First-principles data

formula & space group & method & mean free-carrier plasma frequency ω$_{pl}$ [eV] \\
\hline
TiP-type zirconium monoarsenide & - & r²SCAN, from the Fermi surface & 2.95 \\
Sc$_{3}$Ru$_{2}$Ge$_{3}$ & Cmcm, #63 & PBEsol, from the Fermi surface & 2.12 \\
Ti$_{3}$Mo$_{2}$Si$_{3}$C & P6$_{3}$/mcm, #193 & r²SCAN, from the Fermi surface & 3.52 \\
LiCu2Si & Fm-3m & r²SCAN, from the Fermi surface & 7.78 \\
Mn$_{2}$Cu$_{4}$InAl & R-3m, #166 & r²SCAN, from the Fermi surface & 6.92 \\
LaZn2 & Imma & r²SCAN, from the Fermi surface & 3.59 \\
K2PdBi & Cmcm & r²SCAN+rVV10, from the Fermi surface & 2.04 \\
PrPt & Pnma, #62 & r²SCAN+rVV10, from the Fermi surface & 3.69 \\
BaRhH2 & Cmcm & r²SCAN+rVV10, from the Fermi surface & 3.15 \\
Pb$_{2}$Ta$_{3}$S$_{6}$ & R3m, #160 & r²SCAN, from the Fermi surface & 4.14 \\
Y$_{2}$MgSi$_{2}$ & P4/mbm, #127 & r²SCAN, from the Fermi surface & 2.70 \\
ZrReSi & P-62m, #189 & PBE, from the Fermi surface & 2.15 \\
SrPdBi & Pnma, #62 & r²SCAN, from the Fermi surface & 3.16 \\
LuPbBi & P4/nmm, #129 & r²SCAN+rVV10, from the Fermi surface & 5.05 \\
Sr$_{2}$NbO$_{4}$ & P4/mmm, #123 & r²SCAN+rVV10, from the Fermi surface & 3.19 \\
Hf$_{3}$Mo$_{3}$GeAs$_{2}$ & P-62m, #189 & r²SCAN, from the Fermi surface & 2.38 \\
PrRhSn & P-62m, #189 & r²SCAN+rVV10, from the Fermi surface & 2.88 \\
ScZr$_{3}$Fe$_{8}$ & R3m, #160 & r²SCAN, from the Fermi surface & 3.34 \\
BaAg$_{2}$CuSe$_{3}$ & P2$_{1}$/m, #11 & r²SCAN, from the Fermi surface & 3.46 \\
RbIn3 & P4/nmm & r²SCAN+rVV10, from the Fermi surface & 3.76 \\
Zr$_{5}$HTe$_{4}$ & I4/m, #87 & r²SCAN, from the Fermi surface & 2.47 \\
PtTe & R-3m, #166 & r²SCAN, from the Fermi surface & 5.86 \\
PrPd6In6 & P6/mmm & r²SCAN+rVV10, from the Fermi surface & 3.41 \\
Hg$_{24}$Pb$_{17}$Se$_{11}$ & Amm2, #38 & r²SCAN, from the Fermi surface & 3.89 \\